DFT results

Si_3≡Si• centre near the interface of SiO2 on Si0.75Ge0.25(001) strained to Si, 0.8 Å into the Si0.75Ge0.25 from interface 2 by hybrid DFT (HSE06) (remark: one site in one model; this method failed its lab check on Si and SiC) -> trap energy ET − EV for the 0/-1 transition, with respect to the Si0.75Ge0.25 valence band 0.68 eV
a Si dangling bond (backed by two Ge and one Si) near the interface of HfO2/SiO2 on Si0.75Ge0.25(001) strained to Si, 0.6 Å into the Si0.75Ge0.25 from interface 4, the lower (001) face of Si0.75Ge0.25 against SiO2 by hybrid DFT (HSE06) (remark: one site in one model; this method failed its lab check on Si and SiC) -> trap energy ET − EV for the 0/-1 transition, with respect to the Si0.75Ge0.25 valence band 0.49 eV